Simulation summary

When AgBa2O6Sb (space group I4/m) is calculated with HSE06, the formation energy from the elements is -1.7 eV atom⁻¹.

We ran PBEsol on Ge2Ru3SiZr3 (space group P-62m) and found that its formation energy from the elements is -0.9 eV atom⁻¹.

We ran MACE-MPA-0 (machine-learned potential) on Au3Sb2 (space group Ibam) and found that its formation energy from the elements is 0.0 eV atom⁻¹.

When KLaSiSe2S2 (space group P21) is calculated with r2SCAN, the formation energy from the elements is -1.6 eV atom⁻¹.

When ordered GeS0.75Te0.25 (space group Amm2) is calculated with PBEsol, the formation energy from the elements is -0.2 eV atom⁻¹.

We ran HSE06 on ordered Na1.5Rb0.5KBi (space group P3m1) (remark: doubtful: it includes the strain energy of another functional's geometry) and found that its formation energy from the elements is -0.4 eV atom⁻¹.

When Sn2Hg3Se2Te3 (space group C2/m) is calculated with LDA (remark: doubtful: it includes the strain energy of another functional's geometry), the formation energy from the elements is -0.3 eV atom⁻¹.

We ran MACE-MPA-0+D3(BJ) (machine-learned potential) on PtSSe3Zr (space group Pm) and found that its formation energy from the elements is -0.8 eV atom⁻¹.

We ran PET-OMAD-S (machine-learned potential) on ordered La2GeS0.5Se0.5 (space group Cmmm) and found that its formation energy from the elements is -1.4 eV atom⁻¹.

When Ag3NbS3Te (space group R3m) is calculated with HSE06, the formation energy from the elements is -0.5 eV atom⁻¹.

When CoCs5O2Se (space group P4/mmm) is calculated with MS1, the formation energy from the elements is -1.1 eV atom⁻¹.

When C5Nb2Ta2Ti (space group R3m) is calculated with rMS-RPBEl, the formation energy from the elements is -0.7 eV atom⁻¹.